* TiBiFe2O6 (R3): DFT (PBE) a 5.333 angstrom, cell parameter along the c axis 14.36 angstrom, mass density 6.542 g/cc, mean nearest-neighbour distance 1.996 angstrom
* 4H-SiC, +2% (11-20) biaxial strain, out-of-plane dimension fixed: DFT (PBEsol) lowest zone-center optical phonon frequency (negative if imaginary) 187.0 cm^-1, one-third of the trace of the high-frequency dielectric tensor 7.330; vs expt.: unstrained SiC (4H, P63mc): electronic permittivity = 6.78 (along c)